PBEsol run on Ir₃Os₅Ta₂₄ (No. 204), (211) face finished: γ_surf = 3.26 J m-2